| Formula | Symmetry | Case | Functional | Remark | Net magnetic moment [μB per atom] |
|---|---|---|---|---|---|
| Co3RuNi4 | P4/mmm | - | DFT-r2SCAN | - | 1.12 |
| cesium hexafluoroosmate(V) | R-3m, rhombohedral | +0.5% uniaxial strain along [1-100] | DFT-PBEsol | - | 0.38 |
| BiMnNa | P4/nmm, tetragonal | - | DFT-PBEsol | - | 0.00 |
| Pt2MoSe4Te2 | Cm, monoclinic | - | DFT-HSE06 | - | 0.17 |
| Pd3Co4Fe3 | P3m1, trigonal | - | DFT-r2SCAN | - | 1.71 |
| MoTiSnSe6 | P3m1, trigonal | on the lattice of SnZrMoSe6 | r2SCAN+rVV10 | doubtful | 0.01 |
| GaMn2VO6 | R3, rhombohedral | +0.8% biaxial strain in the (0001) plane | DFT-PBEsol | - | 1.00 |
| C7H7Cl2CuN7 | P-1, triclinic | - | HSE06+D3(BJ) | - | 0.04 |
| RuIrMnTi | P4_2/mmc, tetragonal | - | DFT-r2SCAN | - | 1.01 |
| Sr2VGeO6 | Fm-3m | +1.5% shear strain between [001] and [110] | BLYP | - | 0.10 |
| TiBrI2 | Ama2, orthorhombic | - | HSE06+D3(BJ) | - | 0.25 |
| GaMnO3 | P6_3/mmc, hexagonal | - | SCAN | - | 0.80 |
| NiLiRb2F6 | Fm-3m, cubic | spins alternating (001) planes | r2SCAN-L | - | 0.00 |
| LaCmBr3Cl3 | P-6 | +1.5% uniaxial strain along [11-20] | DFT-PBEsol | - | 0.88 |
| FeGa2BiO6 | R3, rhombohedral | on the lattice of BiIn2FeO6 | PBEsol+SOC | - | 0.50 |
| CoFe5MnGe | P2/m, monoclinic | +1% biaxial strain in the (100) plane | DFT-r2SCAN | - | 2.21 |
| Mn12Ge5 | R32, rhombohedral | - | DFT-r2SCAN | - | 1.71 |
| AlNiIrMn | Pmmm, orthorhombic | - | DFT-HSE06 | doubtful: it relaxed to a cell whose proportions differ from the given one's by over 8% | 1.25 |
| Fe2TlSe2 | I4/mmm | - | WC | - | 1.10 |
| Ni3Mn2CoFe6 | P4mm, tetragonal | - | DFT-r2SCAN | - | 2.14 |
| Cr2MnSiSe6 | R3, rhombohedral | -2% biaxial strain in the (0001) plane | DFT-r2SCAN | - | 1.10 |
| EuAgSF | P4/nmm | - | DFT-PBEsol | - | 1.73 |
| NiZn2Li3Na3O6 | P31m, trigonal | - | MN15-L | - | 0.13 |
| In2Fe6N | P4/mmm, tetragonal | - | DFT (LDA) | - | 1.05 |